r2SCAN+U, with Sm³⁺ and U = 5 eV gives LiSmO2 (lithium samarium oxide) (space group No. 62) (U: 5, valence: 3) a r2SCAN+U bandgap with 4f electrons treated as valence of 2.79 eV. DFT (r2SCAN) predicts that intermetallic CsCd4Bi3 (space group No. 123) (non-spin-polarized) has a calculated VBM–CBM gap of 0.0 eV. DFT (r2SCAN) gives C2CaO6Zn (space group No. 122) an atomic volume of 11 Å³ per atom. r2SCAN+rVV10 predicts that Cs2CuPaS4 (cesium copper protactinium sulfide) (space group No. 70) (remark: the crystal is unstable) has a decomposition energy for release of solid S of -2.96 eV per S atom. DFT (r2SCAN) gives ScFe4B8 (scandium iron boride) (space group No. 71) an enthalpy of formation of -0.3 eV/atom. PBE0 gives K2ThF6 (potassium thorium fluoride) (space group No. 139) a calculated VBM–CBM gap of 8.2 eV. DFT (PBE) gives Y2RuGa6 (space group Fm-3m) a total magnetic moment per atom of 0.0 Bohr magnetons per atom. DFT (r2SCAN) gives Co3Ni2Be4B (space group P4/mmm) a max. atomic moment of 0.05 μ_B, a μ_0M_s of 0.01 T and a magnitude of the spin polarisation P at the Fermi energy of 5 %. DFT (r2SCAN) gives intermetallic MnFePd3 (space group No. 141) a crystallographic density D_x of 9.93 g/cm³, an atomization energy per atom of 4.32 eV/atom and a density of states at the Fermi level of 0.44 per eV per atom. DFT (r2SCAN) predicts that the (211) surface plane of CsCl-type AuY has a work function Φ of 3.2 eV. DFT (r2SCAN) gives MgIr2Se4 (magnesium iridium selenide) (space group No. 227) a crystallographic density D_x of 7.96 g/cm³, a formation energy with respect to competing phases of 51 meV per atom and an atomization energy per atom of 4.36 eV/atom. DFT (r2SCAN) predicts that LaAc3Fe4O12 (lanthanum actinium iron oxide) (space group No. 6) (transition: Néel) has an energy of the spin-disordered state relative to the magnetically ordered state of 147 meV per spin, a fraction of the local moment magnitude retained in the spin-disordered state of 102 % and a change in pressure from ordered to disordered local moments of 0.8 GPa. r2SCAN+rVV10 gives BaCaBe4N4 (barium calcium beryllium nitride) (space group No. 97) an atomic volume of 12 Å³ per atom. r2SCAN+rVV10 gives BeNiS2 (beryllium nickel sulfide) (space group No. 115) an atomic volume of 15 Å³ per atom. DFT (PBE) gives CaF2-type NiSi2 an enthalpy of formation of -0.4 eV/atom. As measured, it has a formation enthalpy of -0.299 eV/atom (298 K). DFT (r2SCAN) gives intermetallic Ti2Cu5In (space group No. 123) an enthalpy of formation of -0.1 eV/atom. DFT (r2SCAN) predicts that CGd2O (space group No. 166) has an enthalpy of formation of -1.8 eV/atom. DFT (r2SCAN) gives Sm2SCl4 (space group C2/c) an enthalpy of formation of -2.6 eV/atom. DFT (r2SCAN) predicts that CuInSe2 (copper indium selenide) (space group No. 92) has an enthalpy of formation of -0.5 eV/atom. In the lab, CuInSe2 (I-42d) shows a formation enthalpy of -200 kJ/mol. hybrid DFT (HSE06) gives HNa3Te (space group No. 221) a calculated E_g^dir of 3.72 eV, a crystallographic density D_x of 3.11 g/cm³ and a formation energy with respect to competing phases of -3 meV per atom. r2SCAN+rVV10 gives Bi2CdO6 (bismuth cadmium oxide) (space group No. 162) a total magnetic moment per atom of 0.0 Bohr magnetons per atom. DFT (r2SCAN) gives RaPtO3 (space group Pnma) an atomic volume of 16 Å³ per atom. DFT (r2SCAN) predicts that HScSe (space group No. 187) has an enthalpy of formation of -1.4 eV/atom. r2SCAN+rVV10 predicts that HgO6TeZr (space group No. 102) has an atomic volume of 13 Å³ per atom. DFT (r2SCAN) predicts that RaBaTi2Se6 (space group Pmc21) has a crystallographic density D_x of 5.70 g/cm³, a formation energy with respect to competing phases of 1 meV per atom and an atomization energy per atom of 4.56 eV/atom. r2SCAN+rVV10 gives RbTlSe2 (space group I-42d) an atomic volume of 34 Å³ per atom. r2SCAN+rVV10 predicts that Eu3Be3Si2As (space group P-6m2) has a shear modulus of 60.2 GPa and a Young's modulus E of 140 GPa. DFT (r2SCAN) gives Na2Fe5O8 (sodium iron oxide) (space group No. 5) a crystallographic density D_x of 3.74 g/cm³, a formation energy with respect to competing phases of 107 meV per atom and an atomization energy per atom of 4.83 eV/atom. HSEsol gives BrCl3La4Os (space group No. 2) a calculated E_g^dir of 0.88 eV, a calculated E_g (with SOC) of 0.77 eV, a crystallographic density D_x of 5.56 g/cm³ and a formation energy with respect to competing phases of 24 meV per atom. r2SCAN+U gives BaMoO3 (space group P21/m) a total magnetic moment per atom of 0.0 Bohr magnetons per atom. DFT (r2SCAN) gives GaGe2KSe6 (space group No. 1) an atomic volume of 28 Å³ per atom. DFT (PBE) gives Nb3S5 (niobium sulfide) (space group No. 8) a crystallographic density D_x of 4.95 g/cm³, a formation energy with respect to competing phases of -26 meV per atom, an atomization energy per atom of 5.70 eV/atom and a density of states at the Fermi level of 0.06 per eV per atom.